Crystal & Space group & System & Theory & Remark & Result \\
\hline
hydrogenated amorphous silicon carbide (SiC:H) with 42% H (modelled as Si40C44H60) & - & one Kr atom, at one cell's bottleneck, centred 1.53 Å from the nearest atom of the undisturbed glass, closest contact Kr to H 2.46 Å & PBE0-D3(BJ) on r²SCAN+rVV10 geometries & not checked against measurements; the glass is a bond-switching model & barrier to permeation (highest point of the easiest path through the glass, relative to the free gas) 1.51 eV; barrier to diffusion (highest point of the easiest path through the glass, relative to the lowest site) 1.61 eV \\
NbAl3 & I4/mmm & O migration by the interstitial mechanism & RPBE on rescaled r²SCAN geometries & not checked against measurements & migration barrier for diffusion within the (001) plane (without zero-point energy) 0.52 eV; migration barrier for diffusion within the (001) plane (with zero-point energy from r2SCAN) 0.53 eV \\
an isolated pair of neutral Mn and Au atoms & - & lowest electronic state found, spin-unrestricted & scalar-relativistic r²SCAN & spin-contaminated, so the true ground state's may differ & net number of unpaired spins (0.6 Å apart) 2 \\
reactant complex of the gas-phase oxidative addition Ru(dmbd)(CO)2 + Si2H6 → Ru(SiH3)2(dmbd)(CO)2 & - & singlet; dmbd: 2,3-dimethylbutadiene & ωB97X-D3(BJ) & - & entropy at 298 K and 1 bar relative to the separated reactants -183.9 J/(mol K); Ru-H distance (additional bond between the two reactants) 1.64 Å; Ru-H Mayer bond order (additional bond between the two reactants) 0.54; total Hirshfeld charge on the first reactant's atoms 0.19 e \\
P21/c HfO2 with 75% Zr on the cation sublattice in a layered arrangement that sequentially fills neighboring cation planes normal to the polar-phase a axis & - & no applied stress or strain, modeled with a Zr24Hf8O64 cell & DFT (LDA) & - & shortest edge of the pseudocubic cell 5.075 Å; middle edge of the pseudocubic cell 5.171 Å; longest edge of the pseudocubic cell 5.234 Å \\
CHCCHCHCHO* + O* → CHCCHCHCO* + OH* on Mo(110) & - & - & RPBE//rev-vdW-DF2 & - & activation barrier from the separately adsorbed reactants 1.45 eV \\
a-In-Zn-O (cation ratio In:Zn = 1:2) & - & O atom (bonded to 4 Zn; 2.78 Å from the defect) at an O vacancy holding two H (charge 0; as two H on metals; the missing O was bonded to 2 In and 2 Zn; nearest metals Zn at 1.9 Å, In at 2.1 Å, In at 2.2 Å, Zn at 3.0 Å and Zn at 3.3 Å) & DFT (r2SCAN) & such values missed their lab check; a learned potential made the glass; the sign means little, as η is near 1 & quadrupole coupling C_Q of ¹⁷O 1.24 MHz; field-gradient asymmetry η 1 \\
free pair of neutral fluorine atoms & - & lowest state found, E(AB) − E(A) − E(B) & scalar-relativistic r²SCAN & not checked against measurements & interaction energy (0.07 Å apart) 10524.9 eV; interaction energy (0.1 Å apart) 6251.4 eV; interaction energy (0.125 Å apart) 4378.4 eV; interaction energy (0.15 Å apart) 3216.5 eV; interaction energy (0.2 Å apart) 1933.5 eV; interaction energy (0.25 Å apart) 1266.8 eV \\
amorphous mixed oxide of indium, gallium and zinc in the atomic proportions 2:1:3 & - & O atom (bonded to 1 In and 2 Ga at 1.80 to 2.19 Å), pristine, quenched model 1 & DFT (r2SCAN) & such values missed their lab check; a learned potential made the glass; the sign means little, as η is near 1 & quadrupole coupling C_Q of ¹⁷O 4.30 MHz; field-gradient asymmetry η 0.90 \\
InGaZnO4 in the amorphous state & - & O atom (bonded to 1 In, 1 Ga and 2 Zn; 3.84 Å from the defect) at an O vacancy (charge 0; the missing O was bonded to 2 Ga and 1 Zn; nearest metals In at 2.1 Å, Zn at 2.1 Å, Ga at 2.2 Å, Ga at 2.9 Å and In at 3.2 Å) & LAK on r²SCAN geometries & such values missed their lab check; a learned potential made the glass & quadrupole coupling C_Q of ¹⁷O 1.31 MHz \\
Cu2O & Pn-3m & Cl on O's site next to a vacancy of O, charge +1, atom: O with 4 Cu at 1.83 to 1.85 Å, 3.6 Å from the defect & HSE06 ΔSCF on r²SCAN geometries & such values missed their lab check & core-level O 1s binding-energy shift (relative to the perfect crystal) 0.56 eV \\
overlayer of O atoms on C49-TiSi2(021) (Si termination, a < c < b) & - & in-plane cell area 1.36 nm² & RPBE//rev-vdW-DF2 & not checked against measurements; lies above a mixture of thinner and denser layers in rev-vdW-DF2 & mean formation energy per adsorbate (5.9 per nm², against O2(g)) -3.23 eV; mean formation energy per adsorbate (7.4 per nm², against O2(g)) -3.17 eV \\